First-principles data

Formula	Symmetry	System	Method	Remark	Highest zone-center phonon frequency [cm⁻¹]
GaAlWO6	P-31c	on the lattice of InAlWO6	r2SCAN+D3(BJ)	without LO-TO splitting	770
YAgS2	Pmm2, no. 25	-	PBEsol	without LO-TO splitting	301
Hf4ZnC2P	P-6m2	-	MACE-MPA-0 (machine-learned potential)	without LO-TO splitting	421
MoWO5	Amm2	-	PBEsol	without LO-TO splitting	764
ScAgZnSn	Pmmm, no. 47	-	PBEsol	without LO-TO splitting	245
In2Al2P3As	P-4m2, no. 115	-	LDA	without LO-TO splitting	421
Pb2HfSe4	I4/mmm, no. 139	-	MACE-MPA-0 (machine-learned potential)	without LO-TO splitting	209
TiBr2Cl	P1, no. 1	-	r2SCAN+D3(BJ)	without LO-TO splitting	337
Ni2AuGa	Cmmm, no. 65	-	HSE06	without LO-TO splitting	259
Sc2ZnAl3	R-3m, no. 166	-	PBEsol	without LO-TO splitting	453
Ti2FeIr2PdAl2	P-4m2, no. 115	+2% biaxial strain in the (001) plane	r2SCAN	without LO-TO splitting	369
Pd5Sn	C2/m, no. 12	+3% biaxial strain in the (010) plane, other dimensions held	PBEsol	without LO-TO splitting	183